rev-vdW-DF2 gives one W-for-Si substitution 0.4 Å deep in ZrSi2(021) with Si termination (axes c < a < b, W relaxes off the site) (remark: a host atom moved far off its site) a height of W above the clean surface's top atoms of -2.11 Å, a displacement of W from the lattice site of 1.70 Å, a distance from W to the nearest Si of 2.38 Å, a distance from W to the nearest Zr of 2.81 Å, a Bader charge of W of -0.55 e and a largest displacement of a host atom of 1.38 Å.